First-principles data

When a Si atom (bonded to 1 H at 1.51 Å and 3 Si at 2.35 Å; bonded to the added H; 5.0 Å into the Si from the interface) at a Si vacancy with added 3 H (charge -1; 3.3 Å into the Si from the interface) in a stack of model structure 3 for the SiO$_2$-on-Si(001) system is calculated with HSE06 ΔSCF (remark: atoms' shifts narrowly missed their lab check; one small model of the interface; the frozen core made Si's shifts 12% too large in test molecules), the Si 2p core-level shift (CLS) referenced to the same atom in the defect-free cell is -0.55 eV.
We ran PBEsol ΔSCF on HSE06 geometries on a Si atom (bonded to 4 O at 1.60 to 1.75 Å; 2.5 Å from the defect's centre; 4.6 Å into the amorphous SiO2 from the interface at the Si face (0001) of 4H-SiC) at an O vacancy (charge +2; 5.4 Å into the amorphous SiO2 from the interface at the C face (000-1) of 4H-SiC) in a stack of 4H-SiC substrate with its polar faces covered by nitrided SiO$_2$ (remark: atoms' shifts narrowly missed their lab check; one small model of the interface; not converged with the cell's size; the frozen core made Si's shifts 12% too large in test molecules; includes this model's interface dipole) and found that its Si 2p core-level shift relative to the mean binding energy inside defect-free 4H-SiC is 4.05 eV, its ΔE$_{init}$(Si 2p) relative to the mean binding energy inside defect-free 4H-SiC is 2.73 eV and its final-state (FS) part of the silicon 2p photoemission line shift from the interior average of the 4H-SiC in the absence of the defect is 1.32 eV.